| Crystal | Space group | Method | Result |
|---|---|---|---|
| Ba2Sr9Ca | P4/mmm | r2SCAN | magnetisation μ0M 0.034 T; degree of spin polarisation at the Fermi energy -16 % |
| Sc3As2 | Pnma | r2SCAN | magnetisation μ0M 0.094 T; degree of spin polarisation at the Fermi energy -4 % |
| TiTa4S10 | R3m | r2SCAN+rVV10 | magnetisation μ0M 0.11 T; degree of spin polarisation at the Fermi energy -47 % |
| ZrTi6Mo2 | P-3m1 | r2SCAN | magnetisation μ0M 0.13 T; degree of spin polarisation at the Fermi energy 1 % |
| Ti2Pd2Au2InAl | P-4m2 | r2SCAN | magnetisation μ0M 0.048 T; degree of spin polarisation at the Fermi energy -9 % |
| Zr9VO20 | P1 | r2SCAN+U | magnetisation μ0M 0.033 T |
| Y4Ir3Au | P4/mmm | r2SCAN | magnetisation μ0M 0.040 T; degree of spin polarisation at the Fermi energy -10 % |
| Sc2Bi | P4/nmm | r2SCAN | magnetisation μ0M 0.075 T; degree of spin polarisation at the Fermi energy 11 % |
| K2VBr2Cl4 | I4/m | r2SCAN+U+rVV10 | magnetisation μ0M 0.049 T |
| TaNb2VSe8 | R3m | r2SCAN+rVV10 | magnetisation μ0M 0.16 T; degree of spin polarisation at the Fermi energy -42 % |
| Cs2UTe3O12 | R-3m | r2SCAN | magnetisation μ0M 0.045 T; degree of spin polarisation at the Fermi energy 3 % |
| ScCo2P2 | P4/nmm | r2SCAN | magnetisation μ0M 0.093 T; degree of spin polarisation at the Fermi energy 1 % |
| NiMnSe2 | P-4m2 | r2SCAN+rVV10 | magnetisation μ0M 0.42 T; degree of spin polarisation at the Fermi energy 100 % |
| Li3Cr2PaTe6 | C2/m | r2SCAN+rVV10 | magnetisation μ0M 0.31 T; degree of spin polarisation at the Fermi energy 100 % |
| KTcH2F8 | P-1 | r2SCAN+rVV10 | magnetisation μ0M 0.15 T |
| Sc6CuSb2 | P-62m | r2SCAN | magnetisation μ0M 0.31 T; degree of spin polarisation at the Fermi energy 34 % |
| TlCuRuCl6 | P21 | r2SCAN+rVV10 | magnetisation μ0M 0.11 T |
| C18H12CuN6S4 | P-1 | r2SCAN+rVV10 | magnetisation μ0M 0.023 T |
| Li2YMnSe4 | P2/m | r2SCAN | magnetisation μ0M 0.28 T; degree of spin polarisation at the Fermi energy 100 % |
| Eu2PtN2 | I4/mmm | r2SCAN | magnetisation μ0M 1.71 T; degree of spin polarisation at the Fermi energy 98 % |
| Cs3Fe2Cl8 | C2/m | r2SCAN+U+rVV10 | magnetisation μ0M 0.25 T; degree of spin polarisation at the Fermi energy -100 % |
| KCdPu2Br8 | P2/m | r2SCAN+rVV10 | magnetisation μ0M 0.31 T; degree of spin polarisation at the Fermi energy 100 % |
| NaCuPuS3 | Cmcm | r2SCAN | magnetisation μ0M 0.36 T |
| Ca3Ni2Zn2As4 | P-3m1 | r2SCAN | magnetisation μ0M 0.027 T; degree of spin polarisation at the Fermi energy -46 % |